a-TiO₂ with an OH site density of 4.1 sites/nm², (cyclopentadienyl)trimethoxohafnium adsorbed, 1.46 nm² surface unit cell / r2SCAN+rVV10 (remark: one patch of a glass that a learned potential made) / shortest adsorbate–surface O–Ti distance (O of the adsorbate, Ti of the surface) 2.05 Å / shortest adsorbate–surface Hf–O distance (Hf of the adsorbate, O of the surface) 2.24 Å / maximum Hf-O bond strain in the molecule on adsorption 13 % / Q_Bader(adsorbate) 0.18 e
clean C54-TiSi₂(001) surface, tricarbonyl(1,3-cyclohexadiene)ruthenium adsorbed, 1.57 nm² surface unit cell / r2SCAN+rVV10 (remark: includes a rearrangement of the surface; the adsorbed molecule has a nearly broken bond; the slab has a lower form) / shortest adsorbate–surface O–Ti distance (O of the adsorbate, Ti of the surface) 1.90 Å / shortest adsorbate–surface C–Si distance (C of the adsorbate, Si of the surface) 1.89 Å / shortest adsorbate–surface C–Ti distance (C of the adsorbate, Ti of the surface) 2.19 Å / maximum C-O bond strain in the molecule on adsorption 21 % / Q_Bader(adsorbate) -4.00 e
bare (100) face of TiN, tricarbonyl(trimethylenemethane)ruthenium adsorbed on a full inhibitor layer of 3-hexyne (bound by hexyne → C6H9* + ½ H2; 2.8 per nm²), less one molecule per cell,, 1.78 nm² surface unit cell / r2SCAN+rVV10 (remark: its electronic state is in doubt) / shortest adsorbate–surface O–Ti distance (O of the adsorbate, Ti of the surface) 2.25 Å / Ru height of the precursor above the pristine layer's top heavy atom 0.2 Å / Q_Bader(adsorbate) -0.08 e